Calculated properties

| Compound | Symmetry | Case | Functional | Maximum stable charge state, q_max [e] | Minimum stable charge q_min [e] |
|---|---|---|---|---|---|
| 2H-molybdenum disulphide | P6₃/mmc | Ge replacing S | HSE06 | 0.00 | -2 |